Within r2SCAN, Zn₂Cd₂S₂SeTe [Ama2, orthorhombic] is found to have an electron effective mass of 0.13 mₑ.
Within HISS, AlGaP₂Te₄Se₄ [P1, triclinic] (ε = +1% along [100], all other strain components zero) is found to have an electron effective mass of 0.59 mₑ.
Tl₂GeSe₃ [P1̄, triclinic] (-0.75% (001) biaxial strain) was studied in PBEsol, where its electron effective mass equals 0.29 mₑ.
Within r²SCAN+D3(BJ), C₂H₁₈CdN₂O₁₂S₂ [P1̄, triclinic] (+1.6% (001) biaxial strain) is found to have an electron effective mass of 0.83 mₑ.
C₂N₂Se₄ [P2₁/c, monoclinic] was studied in HSE06+D3(BJ), where its electron effective mass equals 1.40 mₑ.
Ca₂ScAgS₄ [P2/m, monoclinic] (-1.2% uniaxial deformation along [100]) was studied in HSE06 (remark: doubtful), where its electron effective mass equals 0.56 mₑ.
Within LDA, Ne [Im-3m] is found to have an electron effective mass of 0.72 mₑ. In the lab, Ne (solid, Fm-3m) shows an electron mass of 0.5 m_e (from Wannier series of CH3I impurity, impurity exciton spectra).
Within PBEsol+D3(BJ), C5H3I2N [Fmm2] (at 3 GPa) is found to have an electron effective mass of 0.68 mₑ.
BaErP2O8 [P-3m1] was studied in HSE06 (remark: doubtful), where its electron effective mass equals 2.80 mₑ.
Within WC, B₂PAs [R3m, rhombohedral] is found to have an electron effective mass of 0.30 mₑ.
Within r2SCAN, open-framework Si (Si24) [Cmcm] (+0.8% uniaxial strain along [001]) is found to have an electron effective mass of 0.29 mₑ. In the lab, unstrained Si (phase not stated) shows an electron mass of 0.19 m_e (lowest value of the anisotropic mass).
Within HSE06+D3, COTe [R3m, rhombohedral] (under 1 GPa pressure) is found to have an electron effective mass of 0.91 mₑ.
Within HSE06, ordered Si₀.₃₇₅Ge₀.₆₂₅O₂ [P1, triclinic] (under 6 GPa pressure) is found to have an electron effective mass of 0.45 mₑ.
ZnSiO₃ [R3c, rhombohedral] was studied in r2SCAN, where its electron effective mass equals 0.34 mₑ.
CdPb₄S₄Se [R3m, rhombohedral] was studied in r2SCAN, where its electron effective mass equals 0.19 mₑ.
Within r²SCAN+rVV10, α-GeSe [Pnma, orthorhombic] (+0.75% uniaxial deformation along [010]) is found to have an electron effective mass of 0.25 mₑ.
Within TASK, Li₄SiGeS₆ [P1, triclinic] is found to have an electron effective mass of 1.57 mₑ.
LiSn₂Cl₅ [P1, triclinic] was studied in r2SCAN, where its electron effective mass equals 0.66 mₑ.
Within PBEsol, beta-CsPbBr₃ (-3% uniaxial deformation along [001]) (remark: doubtful: the result may have an error that comes from the set-up or the analysis) is found to have an electron effective mass of 0.23 mₑ.
Within r2SCAN, LiIn₅S₄Se₄ [P4̄2m, tetragonal] (+2% uniaxial deformation along [110]) is found to have an electron effective mass of 0.19 mₑ.
Within PBEsol+D3(BJ), C6HCl2N3O6 [C2] (at 1.5 GPa) (remark: doubtful) is found to have an electron effective mass of 7.09 mₑ.
LT-TiPtGe was studied in PBEsol, where its electron effective mass equals 0.54 mₑ.
Within LDA, alpha-cristobalite GeO₂ is found to have an electron effective mass of 0.44 mₑ.
Within r2SCAN, orthorhombic Bi₂Se₃ (biaxially strained by +1.5% in the (001) plane, cell otherwise fixed) is found to have an electron effective mass of 0.30 mₑ. When unstrained Bi2Se3 (trigonal, R-3m) is measured, the electron mass is 0.15 m_e (density-of-states).
Within rVV10, C₃H₁₂AlN [R3m, rhombohedral] (+3.6% (112̄0) biaxial strain) is found to have an electron effective mass of 1.56 mₑ.
Ba₂PbTiO₆ [Fm3̄m, cubic] (+1% (001) biaxial strain) was studied in GLLB-SC (remark: doubtful), where its electron effective mass equals 0.43 mₑ.
Within r2SCAN, CsAuHgTe2 [Cmme] is found to have an electron effective mass of 0.47 mₑ.
Within TPSS, CsCl₃ [R3̄m, rhombohedral] is found to have an electron effective mass of 1.73 mₑ.
Within PBEsol, K₃In₂Br₅ [I4/mmm, tetragonal] (-3.6% (100) biaxial strain) is found to have an electron effective mass of 0.31 mₑ.
C₄H₈N₁₀S₈ [P1̄, triclinic] was studied in HSE06+D3(BJ) (remark: doubtful), where its electron effective mass equals 1.88 mₑ.
Within PBEsol, Ir₂Sn₂SeS [Pc, monoclinic] is found to have an electron effective mass of 2.07 mₑ.
PbTaNO₂ [Imma, orthorhombic] was studied in mBJ (remark: doubtful), where its electron effective mass equals 0.44 mₑ.